## Hf2SeBr5 in No. 38
rev-vdW-DF2 results
net moment: 0.0 μB/atom

## K3SbS4 in No. 217
r2SCAN meta-GGA results
net moment: 0.0 μB/atom

## Li2CuAlAs2 in Ibam
r2SCAN+rVV10 results
net moment: 0.0 μB/atom

## YbMg2 in P63/mmc
r2SCAN meta-GGA results
net moment: 0.0 μB/atom

## Pt2TlSe3 in No. 186
r2SCAN meta-GGA results
net moment: 0.0 μB/atom

## Si2PF11 in P3m1
r2SCAN+rVV10 results
net moment: 0.0 μB/atom

## BaMo3S3 in P63/m
r2SCAN meta-GGA results
net moment: 0.0 μB/atom

## CaH2 in No. 225
r2SCAN meta-GGA results
net moment: 0.0 μB/atom

## Rh4Ca3Ge4 in No. 217
r2SCAN meta-GGA results
net moment: 0.0 μB/atom

## GeCl2 in Pnma
rev-vdW-DF2 results
net moment: 0.0 μB/atom

## NbRbBr6 in No. 82
r2SCAN+rVV10 results
net moment: 0.0 μB/atom

## BaAl3Sn in I4mm
DFT (PBEsol) results
net moment: 0.0 μB/atom

## AuCsO2 in No. 63
r2SCAN meta-GGA results
net moment: 0.0 μB/atom

## KHBr2 in I4/mcm
HSE06 hybrid DFT results
net moment: 0.0 μB/atom

## PaBiRb2O6 in No. 225
r2SCAN+rVV10 results
net moment: 0.0 μB/atom

## Sr6NiGe in P3m1
r2SCAN meta-GGA results
net moment: 0.1 μB/atom

## ZnCs3AsO in No. 186
r2SCAN meta-GGA results
net moment: 0.0 μB/atom

## NH4BiI4 in No. 5
HSE06+D3 results
net moment: 0.0 μB/atom

## WTeO6 in No. 149
r2SCAN meta-GGA results
net moment: 0.0 μB/atom

## AcInN2 in P63/mmc
r2SCAN meta-GGA results
net moment: 0.0 μB/atom

## SrN6 in No. 12
r2SCAN meta-GGA results
net moment: 0.0 μB/atom

## In3Rh4Sc in No. 229
r2SCAN meta-GGA results
net moment: 0.0 μB/atom

## Sn2Ca in No. 166
r2SCAN meta-GGA results
net moment: 0.0 μB/atom

## SnCl3 in No. 149
r2SCAN+rVV10 results
net moment: 0.0 μB/atom